DFT results

1. clean α-Al2O3(0001), reaction Al* + TiF4(g) → [1 Ti in Al's place, with 1 F adsorbed]* + AlF3(g) at a top Al atom (originally bonded to 3 O), in-plane supercell area: 1.37 nm2: HSE06-D3(BJ)//r2SCAN+rVV10 (remark: not checked against measurements) ΔE_conv -0.69 eV
2. adsorbate-free m-HfO2(-111), reaction Hf* + TiF4(g) → [1 Ti in Hf's place]* + HfF4(g) at a top Hf atom (originally bonded to 6 O), in-plane supercell area: 1.31 nm2: HSE06-D3(BJ)//r2SCAN+rVV10 (remark: not checked against measurements) ΔE_conv 0.82 eV